gaseous Pt(C2H4)(CO)3⁻, doublet, in loosely held pieces, anion of: tricarbonyl(ethylene)platinum; ωB97X-D3(BJ); shortest Pt-C distance 1.907 Å
gaseous Pt(C5Me5)Me3; PBE0-D3(BJ); shortest Pt-C distance (centre to ligand) 2.054 Å; longest Pt-C distance (centre to ligand) 2.294 Å; intrinsic atomic orbital charge on the central Pt 1.03 e; Bader charge on the central Pt 0.53 e